Simulation summary

SevenNet-l3i5 (machine-learned potential) run on PtNiAl2 (I-4m2) finished: average volume per atom = 13.4 Å^3/atom
mBEEF run on Al4NAs3 (Amm2) finished: average volume per atom = 19.1 Å^3/atom